First-principles data

glassy GeSe, reaction Ge-Se + H2O → Ge-OH + H-Se of one molecule with one Ge-Se bond, one 2.52 Å bond screened for a low transition-state energy, first shell of attacked Ge: 3 Se, of leaving Se: 2 Ge at 89° from the bond, before the molecule is introduced | r²SCAN+rVV10 (remark: a learned potential made the glass) | Bader charge of the attacked Ge: 0.71 e | Bader charge of the leaving Se: -0.58 e